{"compound": "4H-silicon carbide", "space_group": "P63mc", "system": "(N_i–Si_C) defect complex, lowest-energy configuration for each charge state", "method": "DFT-HSE06", "remark": "not checked against measurements", "ΔV_rel (q = +1, EF = EV) [Å3]": 17.8, "trace of the relaxation volume tensor for q = +1, EF at the CBM [Å3]": 18.2, "change in formation energy per unit tensile biaxial strain in the (001) plane for charge state +1 with the Fermi level at the valence band maximum [meV/%]": -422, "dE_f/dε for uniaxial stress ∥ [100] (ε > 0 in tension, q = +1, EF = E_VBM, min. over orientations) [meV/%]": -277, "formation energy change per unit tensile strain under [100] uniaxial stress, highest value over orientations, q = +1, EF at the valence band maximum [meV/%]": 45}
{"compound": "alpha-Al2O3", "space_group": "R-3c", "system": "Hf on Al's site next to a vacancy of O, in its lowest form at each charge", "method": "DFT-HSE06", "remark": "the spin is unsure; not checked against measurements", "ΔV_rel (q = -1, EF = EV) [Å3]": 9.9, "trace of the relaxation volume tensor for q = -1, EF at the CBM [Å3]": 1.7}
{"compound": "baddeleyite-type hafnium oxide", "system": "(Cu_i–S_O) defect complex, lowest-energy configuration for each charge state", "method": "DFT-HSE06", "remark": "not checked against measurements", "ΔV_rel (q = +1, EF = EV) [Å3]": 8.7, "trace of the relaxation volume tensor for q = +1, EF at the CBM [Å3]": 8.7, "change in formation energy per unit tensile biaxial strain in the (001) plane for charge state +1 with the Fermi level at the valence band maximum [meV/%]": -342, "rate of change of formation energy with axial tensile strain, stress applied along [100] only, charge +1, electron chemical potential at the valence band maximum [meV/%]": -10}
{"compound": "alpha-quartz silica", "space_group": "P3221", "system": "(Li_i–C_Si) defect complex, lowest-energy configuration for each charge state", "method": "DFT-HSE06", "remark": "not checked against measurements", "ΔV_rel (q = +1, EF = EV) [Å3]": -32.0, "trace of the relaxation volume tensor for q = +1, EF at the CBM [Å3]": -15.1, "change in formation energy per unit tensile biaxial strain in the (001) plane for charge state +1 with the Fermi level at the valence band maximum [meV/%]": 107, "dE_f/dε for uniaxial stress ∥ [100] (ε > 0 in tension, q = +1, EF = E_VBM, min. over orientations) [meV/%]": 26, "formation energy change per unit tensile strain under [100] uniaxial stress, highest value over orientations, q = +1, EF at the valence band maximum [meV/%]": 66}
{"compound": "monoclinic zirconia", "system": "(Si_Zr–Ge_Zr) defect complex, lowest-energy configuration for each charge state", "method": "DFT-HSE06", "remark": "not checked against measurements", "Ω_rel at q = 0 [Å3]": -3.2, "rate of change of formation energy with (001) in-plane biaxial tensile strain at charge 0 [meV/%]": 219, "slope of defect formation energy vs. axial tensile strain, uniaxial stress in the [100] direction, q = 0 [meV/%]": -1}
{"compound": "diamond (carbon)", "system": "(Be_C–As_C) defect complex, lowest-energy configuration for each charge state", "method": "DFT-r2SCAN", "ΔV_rel (q = +1, EF = EV) [Å3]": 11.3, "trace of the relaxation volume tensor for q = +1, EF at the CBM [Å3]": 12.1, "change in formation energy per unit tensile biaxial strain in the (001) plane for charge state +1 with the Fermi level at the valence band maximum [meV/%]": -568, "dE_f/dε for uniaxial stress ∥ [110] (ε > 0 in tension, q = +1, EF = E_VBM, min. over orientations) [meV/%]": -405, "formation energy change per unit tensile strain under [110] uniaxial stress, highest value over orientations, q = +1, EF at the valence band maximum [meV/%]": -156}
{"compound": "wurtzite GaN", "space_group": "P63mc", "system": "Mn on Ga's site next to interstitial H, in its lowest form at each charge", "method": "DFT-HSE06", "remark": "not checked against measurements", "ΔV_rel (q = +1, EF = EV) [Å3]": 7.4, "trace of the relaxation volume tensor for q = +1, EF at the CBM [Å3]": 13.5, "change in formation energy per unit tensile biaxial strain in the (001) plane for charge state +1 with the Fermi level at the valence band maximum [meV/%]": -122, "dE_f/dε for uniaxial stress ∥ [100] (ε > 0 in tension, q = +1, EF = E_VBM, min. over orientations) [meV/%]": -88, "formation energy change per unit tensile strain under [100] uniaxial stress, highest value over orientations, q = +1, EF at the valence band maximum [meV/%]": -18}
{"compound": "TiSi2 (titanium disilicide)", "space_group": "Cmcm", "system": "P_i defect, stablest site, P sits on Si site and the ousted Si moves off-lattice, P surrounded by 2 Si and 6 Ti atoms, host Si shifted off lattice sites", "method": "DFT-r2SCAN", "remark": "rough, from a coarse k-mesh", "trace of the relaxation volume tensor [Å3]": 18.0}
{"compound": "InP (indium phosphide)", "system": "Ga_P defect, lowest-energy configuration for each charge state", "method": "DD-r2SCAN", "remark": "the same atoms are lower as another defect; the spin is unsure", "ΔV_rel (q = +1, EF = EV) [Å3]": 12.0, "trace of the relaxation volume tensor for q = +1, EF at the CBM [Å3]": 26.1, "change in formation energy per unit tensile biaxial strain in the (001) plane for charge state +1 with the Fermi level at the valence band maximum [meV/%]": -49, "rate of change of formation energy with axial tensile strain, stress applied along [110] only, charge +1, electron chemical potential at the valence band maximum [meV/%]": -24}
{"compound": "AlAs (aluminum arsenide)", "system": "(Vac_Al–Te_As) defect complex, lowest-energy configuration for each charge state", "method": "DD-r2SCAN", "remark": "not checked against measurements", "ΔV_rel (q = -2, EF = EV) [Å3]": -0.9, "trace of the relaxation volume tensor for q = -2, EF at the CBM [Å3]": 5.0, "change in formation energy per unit tensile biaxial strain in the (001) plane for charge state -2 with the Fermi level at the valence band maximum [meV/%]": 4, "dE_f/dε for uniaxial stress ∥ [110] (ε > 0 in tension, q = -2, EF = E_VBM, min. over orientations) [meV/%]": -5, "formation energy change per unit tensile strain under [110] uniaxial stress, highest value over orientations, q = -2, EF at the valence band maximum [meV/%]": 9}
{"compound": "cubic yttrium oxide", "system": "(Zr_Y–Al_Y) defect complex, lowest-energy configuration for each charge state", "method": "DFT-HSE06", "remark": "not checked against measurements", "Ω_rel at q = 0 [Å3]": -13.2}
{"compound": "rutile tin dioxide", "system": "(Vac_Sn–Ge_Sn) defect complex, at the lowest point of the migration energy curve", "method": "DFT-r2SCAN", "remark": "depends on the cell's size; a rival form or path lies close; an unsure charge correction; not checked against measurements", "ΔV_rel (q = -4, EF = EV) [Å3]": 2.0, "trace of the relaxation volume tensor for q = -4, EF at the CBM [Å3]": -32.3}
{"compound": "A-lanthanum oxide", "system": "(Ge_La–Al_La) defect complex, lowest-energy configuration for each charge state", "method": "DFT-HSE06", "remark": "not checked against measurements", "ΔV_rel (q = -1, EF = EV) [Å3]": -6.9, "trace of the relaxation volume tensor for q = -1, EF at the CBM [Å3]": -7.7, "change in formation energy per unit tensile biaxial strain in the (001) plane for charge state -1 with the Fermi level at the valence band maximum [meV/%]": 313, "dE_f/dε for uniaxial stress ∥ [100] (ε > 0 in tension, q = -1, EF = E_VBM, min. over orientations) [meV/%]": 27, "formation energy change per unit tensile strain under [100] uniaxial stress, highest value over orientations, q = -1, EF at the valence band maximum [meV/%]": 66}
{"compound": "cubic scandium oxide", "space_group": "Ia-3", "system": "(Vac_Sc–Mg_Sc) defect complex, lowest-energy configuration for each charge state", "method": "DFT-HSE06", "remark": "the spin is unsure; not checked against measurements", "Ω_rel at q = 0 [Å3]": 2.5, "lower bound over defect orientations of the formation energy change per unit tensile biaxial strain in the (001) plane, defect charge 0 [meV/%]": -61, "maximum dE_f/dε over defect orientations for biaxial tensile strain in the (001) plane, charge state 0 [meV/%]": 12, "dE_f/dε for uniaxial stress ∥ [110] (ε > 0 in tension, q = 0, min. over orientations) [meV/%]": -76, "highest slope of formation energy vs. tensile strain among defect orientations, uniaxial stress along [110], charge 0 [meV/%]": 85}
{"compound": "ZrSiO4 (zirconium silicate)", "space_group": "I41/amd", "system": "(Vac_Zr–F_O) defect complex, lowest-energy configuration for each charge state", "method": "DFT-r2SCAN", "remark": "not checked against measurements", "ΔV_rel (q = -1, EF = EV) [Å3]": 4.2, "trace of the relaxation volume tensor for q = -1, EF at the CBM [Å3]": -0.2, "change in formation energy per unit tensile biaxial strain in the (001) plane for charge state -1 with the Fermi level at the valence band maximum [meV/%]": -11, "dE_f/dε for uniaxial stress ∥ [100] (ε > 0 in tension, q = -1, EF = E_VBM, min. over orientations) [meV/%]": -66, "formation energy change per unit tensile strain under [100] uniaxial stress, highest value over orientations, q = -1, EF at the valence band maximum [meV/%]": 55}
{"compound": "HfZrO4 (HZO)", "space_group": "Pc", "system": "(Ga_Hf–C_O) defect complex, ordered phase of the alloy, minimum-energy defect configuration at each q", "method": "DFT-r2SCAN", "remark": "not checked against measurements", "ΔV_rel (q = +1, EF = EV) [Å3]": 3.5, "trace of the relaxation volume tensor for q = +1, EF at the CBM [Å3]": 5.6, "change in formation energy per unit tensile biaxial strain in the (001) plane for charge state +1 with the Fermi level at the valence band maximum [meV/%]": 22, "rate of change of formation energy with axial tensile strain, stress applied along [100] only, charge +1, electron chemical potential at the valence band maximum [meV/%]": -23}
{"compound": "GaP (gallium phosphide)", "system": "Si_P defect, lowest-energy configuration for each charge state", "method": "DD-r2SCAN", "remark": "not checked against measurements", "Ω_rel at q = 0 [Å3]": 4.2, "rate of change of formation energy with (001) in-plane biaxial tensile strain at charge 0 [meV/%]": -27, "dE_f/dε for uniaxial stress ∥ [110] (ε > 0 in tension, q = 0, min. over orientations) [meV/%]": -34, "highest slope of formation energy vs. tensile strain among defect orientations, uniaxial stress along [110], charge 0 [meV/%]": 8}
{"compound": "tetragonal germanium dioxide", "system": "Tc_Ge defect, lowest-energy configuration for each charge state", "method": "DFT-r2SCAN", "remark": "not checked against measurements", "Ω_rel at q = 0 [Å3]": 5.9}
{"compound": "body-centered cubic tantalum", "system": "monovacancy adjacent to substitutional vanadium, at the lowest point of the migration energy curve", "method": "DFT-PBEsol", "remark": "a rival form or path lies close; this method missed its lab check", "trace of the relaxation volume tensor [Å3]": -12.4}
{"compound": "wurtzite ZnO", "space_group": "P63mc", "system": "Ag on Zn's site, in its lowest form at each charge", "method": "HSEsol", "remark": "not checked against measurements", "ΔV_rel (q = -1, EF = EV) [Å3]": 6.8, "trace of the relaxation volume tensor for q = -1, EF at the CBM [Å3]": 4.4, "change in formation energy per unit tensile biaxial strain in the (001) plane for charge state -1 with the Fermi level at the valence band maximum [meV/%]": -54, "rate of change of formation energy with axial tensile strain, stress applied along [100] only, charge -1, electron chemical potential at the valence band maximum [meV/%]": -15}
{"compound": "beta-gallium oxide", "system": "(Zr_Ga–Ca_Ga) defect complex, lowest-energy configuration for each charge state", "method": "DFT-HSE06", "remark": "not checked against measurements", "Ω_rel at q = 0 [Å3]": 21.0, "rate of change of formation energy with (001) in-plane biaxial tensile strain at charge 0 [meV/%]": -350, "slope of defect formation energy vs. axial tensile strain, uniaxial stress in the [100] direction, q = 0 [meV/%]": -77}
{"compound": "zinc-blende GaAs", "space_group": "F-43m", "system": "Cd on Ga's site, in its lowest form at each charge", "method": "DFT-HSE06", "ΔV_rel (q = -1, EF = EV) [Å3]": 9.6, "trace of the relaxation volume tensor for q = -1, EF at the CBM [Å3]": -9.2, "change in formation energy per unit tensile biaxial strain in the (001) plane for charge state -1 with the Fermi level at the valence band maximum [meV/%]": -49, "rate of change of formation energy with axial tensile strain, stress applied along [110] only, charge -1, electron chemical potential at the valence band maximum [meV/%]": -24}
{"compound": "bixbyite indium oxide", "system": "(H_i–Zn_In) defect complex, lowest-energy configuration for each charge state", "method": "DFT-r2SCAN", "remark": "not checked against measurements", "Ω_rel at q = 0 [Å3]": -1.9, "lower bound over defect orientations of the formation energy change per unit tensile biaxial strain in the (001) plane, defect charge 0 [meV/%]": -11, "maximum dE_f/dε over defect orientations for biaxial tensile strain in the (001) plane, charge state 0 [meV/%]": 74, "dE_f/dε for uniaxial stress ∥ [110] (ε > 0 in tension, q = 0, min. over orientations) [meV/%]": -15, "highest slope of formation energy vs. tensile strain among defect orientations, uniaxial stress along [110], charge 0 [meV/%]": 37}
{"compound": "Ge (germanium)", "system": "(Vac_Ge–N_Ge) defect complex, lowest-energy configuration for each charge state", "method": "DFT-HSE06", "remark": "the spin is unsure", "ΔV_rel (q = -1, EF = EV) [Å3]": -33.8, "trace of the relaxation volume tensor for q = -1, EF at the CBM [Å3]": -42.0, "change in formation energy per unit tensile biaxial strain in the (001) plane for charge state -1 with the Fermi level at the valence band maximum [meV/%]": 199, "dE_f/dε for uniaxial stress ∥ [110] (ε > 0 in tension, q = -1, EF = E_VBM, min. over orientations) [meV/%]": 29, "formation energy change per unit tensile strain under [110] uniaxial stress, highest value over orientations, q = -1, EF at the valence band maximum [meV/%]": 165}
{"compound": "CuAu-I ordered InGaAs2", "system": "(Vac_In–Te_As) defect complex, ordered phase of the alloy, minimum-energy defect configuration at each q", "method": "DFT-r2SCAN", "remark": "not checked against measurements", "ΔV_rel (q = -1, EF = EV) [Å3]": -15.8, "trace of the relaxation volume tensor for q = -1, EF at the CBM [Å3]": -31.2, "change in formation energy per unit tensile biaxial strain in the (001) plane for charge state -1 with the Fermi level at the valence band maximum [meV/%]": 157, "min. dE_f/dε over orientations (uniaxial stress ∥ [100], tetragonal cell, tensile ε > 0, q = -1, EF = E_VBM) [meV/%]": 45, "formation energy change per unit tensile strain under uniaxial stress along [100] (tetragonal axes), highest value over orientations, q = -1, EF at the valence band maximum [meV/%]": 110}
{"compound": "rhombohedral lanthanum aluminate", "space_group": "R-3c", "system": "Sr_La defect, lowest-energy configuration for each charge state", "method": "DD-r2SCAN", "remark": "rough, as the host's stress is far from linear; not checked against measurements", "Ω_rel at q = 0 [Å3]": 0.7}